[rev-vdW-DF2] decomposition of adsorbed CH3C(CH2)(CH3)N to adsorbed CH3C(CH3)N and adsorbed CH2 on the Mo(111) surface (remark: this method missed its lab check): activation barrier from the adsorbed reactant = 0.73 eV
[RPBE//rev-vdW-DF2] Mo(C6H6)(NH2)* dissociation to Mo(NH2)* + C6H6* on β-Mo2N(001) (Mo/N termination) (remark: DFT didn't follow the whole path): activation barrier from the adsorbed reactant = 0.97 eV
[r²SCAN+rVV10//rev-vdW-DF2] reaction Al(EtCp)Cl2* → AlCl2* + (EtCp)* on Al/Ni-terminated NiAl(110) (remark: the same calculation in rev-vdW-DF2 missed its lab check; the saddle has no imaginary mode on a rigid slab): activation barrier from the adsorbed reactant = 0.19 eV, energy of the transition state relative to the gas-phase reactant = -1.57 eV
[optB88-vdW//rev-vdW-DF2] loss of one O atom from adsorbed CO2 to the Rh(211) surface, leaving CO* and O* (remark: the same calculation in rev-vdW-DF2 missed its lab check): activation barrier from the adsorbed reactant = 0.59 eV, energy of the transition state relative to the gas-phase reactant = -0.02 eV
[optB88-vdW//rev-vdW-DF2] the reaction CH3C(CH)O* → CH3C(C)O* + H* on Ru(10-15) (remark: the same calculation in rev-vdW-DF2 missed its lab check): activation barrier from the adsorbed reactant = 0.14 eV
[RPBE//rev-vdW-DF2] loss of one Cl atom from adsorbed SiHCl3 to the W(110) surface, leaving SiHCl2* and Cl* (remark: it probably has a faster way to split; the saddle is mainly another motion than the bond's breaking; the reactant is unbound in this method, so this means little): activation barrier from the adsorbed reactant = 0.13 eV
[rev-vdW-DF2] splitting of adsorbed N(CH3)2 into adsorbed CH3NCH2 and one hydrogen adatom on the silicon-terminated (210) face of HfSi (axis lengths b < c < a) (remark: this method missed its lab check): activation barrier from the adsorbed reactant = 0.87 eV
[rev-vdW-DF2] the reaction CHCHC* → CHC* + CH* on Ni-terminated δ-Ni2Si(100) (axes b < a < c) (remark: this method missed its lab check): activation barrier from the adsorbed reactant = 1.95 eV
[optB88-vdW//rev-vdW-DF2] the reaction CH2CHCCH* → CH2CHCC* + H* on Al/Co-terminated CoAl(110) (remark: the same calculation in rev-vdW-DF2 missed its lab check): activation barrier from the adsorbed reactant = 0.93 eV, energy of the transition state relative to the gas-phase reactant = -1.93 eV
[rev-vdW-DF2] scission of chemisorbed SiCl2 into adsorbed SiCl and adsorbed Cl on CsCl-type RuSi(110) with Ru/Si termination (remark: this method missed its lab check): activation barrier from the adsorbed reactant = 0.55 eV, energy of the transition state relative to the gas-phase reactant = -1.99 eV
[rev-vdW-DF2] CH3OH* → CH2OH* + H* on the Si-terminated tetragonal MoSi2(112) surface (remark: this method missed its lab check): activation barrier from the adsorbed reactant = 1.70 eV, energy of the transition state relative to the gas-phase reactant = 1.00 eV
[r²SCAN+rVV10//rev-vdW-DF2] loss of one H atom from adsorbed CH3NHCH to the surface, forming CH3NHC* and H*, on Si-terminated CoSi2(111) (remark: the same calculation in rev-vdW-DF2 missed its lab check): activation barrier from the adsorbed reactant = 0.85 eV
[RPBE//rev-vdW-DF2] scission of surface-bound Rh(PF3)4 into surface-bound Rh(PF3)3 and PF3 on the Al/Rh termination of RhAl(110) (remark: the saddle has no imaginary mode on a rigid slab; the top lies below the separated reactants or products): activation barrier from the adsorbed reactant = -0.09 eV
[optB88-vdW//rev-vdW-DF2] the reaction CH4* → CH3* + H* on Cu(111) (remark: the same calculation in rev-vdW-DF2 missed its lab check): activation barrier from the adsorbed reactant = 1.61 eV, energy of the transition state relative to the gas-phase reactant = 1.45 eV
[rev-vdW-DF2] SiBr2N(CH3)2* dissociation to N(CH3)2* and SiBr2* on the Si termination of ZrSi2(021) (c < a < b setting) (remark: this method missed its lab check): activation barrier from the adsorbed reactant = 0.48 eV
[rev-vdW-DF2] the reaction cyclo[CH2CH2CH2CH2CH2CH2CH2CH2]* → cyclo[CH2CH2CH2CH2CH2CH2CH2CH]* + H* on Ir(211) (remark: this method missed its lab check): activation barrier from the adsorbed reactant = 0.31 eV, energy of the transition state relative to the gas-phase reactant = -0.67 eV
[rev-vdW-DF2] Al(CH3CH(CH2)CH3)Cl* → AlCl* + CH3CH(CH2)CH3* on the Al-terminated Al3Ti(110) surface (remark: this method missed its lab check; the top lies below the separated reactants or products): activation barrier from the adsorbed reactant = 0.40 eV
[RPBE//rev-vdW-DF2] the reaction EtCpH* → (EtCp)* + H* on Ni/Si-terminated NiSi(111), EtCpH: 1-ethylcyclopentadiene: activation barrier from the adsorbed reactant = 0.63 eV, energy of the transition state relative to the gas-phase reactant = 0.05 eV
[r²SCAN+rVV10//rev-vdW-DF2] loss of one H atom from adsorbed CH3C to the surface, forming CH2C* and H*, on Si-terminated TiSi2 (C54) (111) (remark: the same calculation in rev-vdW-DF2 missed its lab check): activation barrier from the adsorbed reactant = 0.68 eV
[optB88-vdW//rev-vdW-DF2] loss of one F atom from adsorbed TaF3 to the surface, forming TaF2* and F*, on Al-terminated Al3Ta(110) (remark: the same calculation in rev-vdW-DF2 missed its lab check): activation barrier from the adsorbed reactant = 0.36 eV, energy of the transition state relative to the gas-phase reactant = -3.02 eV
[rev-vdW-DF2] CH3CHCHC* dissociation to CH2CHCHC* + H* on the (110) face of the γ phase of TiAl, Al-terminated (remark: this method missed its lab check): activation barrier from the adsorbed reactant = 1.20 eV
[RPBE//rev-vdW-DF2] loss of one H atom from adsorbed CH3C(CH3)OH to the Ni(111) surface, leaving CH3C(CH2)OH* and H*: activation barrier from the adsorbed reactant = 0.73 eV
[RPBE//rev-vdW-DF2] CCCCC* → CCC* + C2* step on the Si-terminated PtSi(011) surface, indexed with b < a < c (remark: a much lower path may exist): activation barrier from the adsorbed reactant = 2.99 eV
[RPBE//rev-vdW-DF2] the reaction AlH(CH3)* → AlH* + CH3* on Al/Ir-terminated IrAl(110) (remark: a bond is so stretched that an adsorbate may be little more than its pieces; the barrier may be far too high, as the path may not begin at the reactant's lowest pose; an earlier saddle may be higher): activation barrier from the adsorbed reactant = 1.73 eV
[RPBE//rev-vdW-DF2] the reaction BHN(C(CH3)(NCH3))(CH3)* → BN(C(CH3)(NCH3))(CH3)* + H* on Co(0001) (remark: the top lies below the separated reactants or products): activation barrier from the adsorbed reactant = -0.61 eV
[rev-vdW-DF2] bond-breaking step that turns adsorbed HfCl4 into adsorbed HfCl3 plus chlorine adatom on Hf/N-terminated HfN(100) (remark: this method missed its lab check; the program warned about an electronic state): activation barrier from the adsorbed reactant = 1.22 eV, energy of the transition state relative to the gas-phase reactant = -3.14 eV
[optB88-vdW//rev-vdW-DF2] splitting of CHNH* into CH* and NH* on the RuAl(100) surface with aluminum as the outermost layer (remark: the same calculation in rev-vdW-DF2 missed its lab check): activation barrier from the adsorbed reactant = 1.28 eV